First-principles data

bare Cu(111), one impact of a neutral 25 eV Ar atom, incident along the normal, aimed at a point 0.1 Å from the highest Cu atom, on a line that passes 0.10 Å from Cu at the top and 1.36 Å from Cu 2.1 Å below the top, slab at 0 K by r²SCAN molecular dynamics (remark: not checked against measurements; a longer run might end differently; one trajectory, not a mean) → number of target bonds broken and not re-formed 0.00
uncovered (-111) face of HfO₂ in the monoclinic phase, one impact of a neutral 35 eV Ar atom, incident along the normal, aimed at a point 0.1 Å from the highest atom, which is O, on a line that passes 0.10 Å from O at the top and 1.82 Å from Hf 0.9 Å below the top, slab at 0 K by r²SCAN molecular dynamics (remark: not checked against measurements; one trajectory, not a mean) → number of the slab's bonds left broken (between the atoms that remain, after relaxing) 3, number of new bonds in the slab (between the atoms that remain, after relaxing) 4
clean W(110), one impact of a neutral 25 eV Ar atom, incident along the normal, on a line that passes 0.87 Å from W at the top and 0.84 Å from W 2.1 Å below the top, slab at 0 K by r²SCAN molecular dynamics (remark: not checked against measurements; one trajectory, not a mean) → number of target bonds broken and not re-formed 0.00
Si(100)-(2×1), with one Cl on each dimer atom, one impact of a neutral 25 eV Ar atom, incident along the normal, aimed at a point 0.1 Å from the highest Si atom, on a line that passes 0.75 Å from Cl 1.9 Å above the top and 0.10 Å from Si at the top, slab at 0 K by r²SCAN molecular dynamics (remark: not checked against measurements; a longer run might end differently; one trajectory, not a mean) → number of the slab's bonds left broken (between the atoms that remain, after relaxing) 2, number of new bonds in the slab (between the atoms that remain, after relaxing) 2
clean Mo(110), one impact of a neutral 25 eV Ar atom, incident along the normal, aimed at a point 0.1 Å from the middle of the widest gap between the top atoms, on a line that passes 1.56 Å from Mo at the top and 1.72 Å from Mo at the top, slab at 0 K by r²SCAN molecular dynamics (remark: not checked against measurements; one trajectory, not a mean) → number of target bonds broken and not re-formed 0.00
amorphous SiO₂ with 1.4 free OH groups per nm², one impact of a neutral 25 eV Ar atom, incident along the normal, on a line that passes 0.34 Å from O 0.6 Å below the top and 1.46 Å from Si 1.2 Å below the top, slab at 0 K by r²SCAN molecular dynamics (remark: not checked against measurements; one trajectory, not a mean; a learned potential made the glass) → number of target bonds broken and not re-formed 0.00
monolayer of MoS2, one impact of a neutral 15 eV Ar atom, incident along the normal, aimed at a point 0.1 Å from the highest atom, which is S, on a line that passes 0.10 Å from S at the top and 1.73 Å from Mo 1.6 Å below the top, slab at 0 K by r²SCAN molecular dynamics (remark: not checked against measurements; one trajectory, not a mean) → number of target bonds broken and not re-formed 0.00